Simulation summary

Formula	Case	Method	Remark	Result
decomposition of surface-bound HCHO to surface-bound HCO and H on Rh(111) with 9.9 coadsorbed CO per nm²	1.01 nm² cell	harmonic transition-state theory on RPBE//rev-vdW-DF2	the barrier may be too high, as the path starts above the reactants' lowest state	log10 of the reverse reaction rate per site in s⁻¹ at unit coverages and 300 °C 5.7
dissociation of adsorbed HCl into adsorbed Cl and H on the Si-terminated (112) surface of tetragonal WSi2 at an initial nitrogen coverage of 7.2 atoms/nm²	1.24 nm² cell	harmonic transition-state theory on rev-vdW-DF2	this method missed its lab check on clean surfaces' barriers; the surface itself rearranges; the saddle has no imaginary mode on a rigid slab	log10 of the reverse reaction rate per site in s⁻¹ at unit coverages and 300 °C -3.3
reaction Ru(CH2CHCHCH2)(PhEt)* + O* → Ru(CH2CHCHCH)(PhEt)* + OH* on Ru(10-15)	PhEt: ethylbenzene	harmonic transition-state theory on optB88-vdW//rev-vdW-DF2	the same calculation in rev-vdW-DF2 missed its lab check on barriers; an adsorbate's ring lies on the surface, and has nearly left its metal; a lower path, on which other bonds change too, may exist; a much lower path may exist; further bonds break past the saddle	log10 of the reverse reaction rate per site in s⁻¹ at unit coverages and 300 °C -14.4
the reaction Al(Cp)* → Al* + (Cp)* on Al/Ru-terminated RuAl(110)	-	harmonic transition-state theory on RPBE//rev-vdW-DF2	-	log10 of the reverse reaction rate per site in s⁻¹ at unit coverages and 300 °C 8.0; common logarithm of the reaction probability per molecule striking the surface from the gas at 300 °C 0.0
CF3CHCHC(CF3)O* → CF3CCHC(CF3)O* + H* step on the (101) face of Al/Cu-terminated θ-CuAl2	-	harmonic transition-state theory on rev-vdW-DF2	this method missed its lab check on barriers	log10 of the reverse reaction rate per site in s⁻¹ at unit coverages and 300 °C 3.5; common logarithm of the reaction probability per molecule striking the surface from the gas at 300 °C 0.0
surface reaction AlI3(ads) + NiCl2(ads) → AlClI3(ads) + NiCl(ads) on Al-terminated NiAl(100)	-	harmonic transition-state theory on r2SCAN+rVV10//rev-vdW-DF2	the same calculation in rev-vdW-DF2 missed its lab check on barriers; an adsorbate has partly split; close to its periodic image, so may depend on the cell's size; further bonds break past the saddle	log10 of the reverse reaction rate per site in s⁻¹ at unit coverages and 300 °C 6.5
SiH2I2* → SiHI2* + H* on CsCl-type RuSi(110), Ru/Si termination, 3.1 PF3 per nm² precoverage	0.97 nm² cell	harmonic transition-state theory on optB88-vdW//rev-vdW-DF2	the same calculation in rev-vdW-DF2 missed its lab check on clean surfaces' barriers	log10 of the reverse reaction rate per site in s⁻¹ at unit coverages and 300 °C 4.4; log10 of the probability of reaction per impinging gas molecule at 300 °C, provided the layer does not block it 0.0
reaction Sc(MeCp)2* → Sc(cyclo[C(CH2)CHCHCHCH])(MeCp)* + H* on Sc/Si-terminated ScSi(010) (axes c < a < b)	-	harmonic transition-state theory on RPBE//rev-vdW-DF2	the barrier may be too low, as DFT didn't follow the whole path	log10 of the reverse reaction rate per site in s⁻¹ at unit coverages and 300 °C 4.5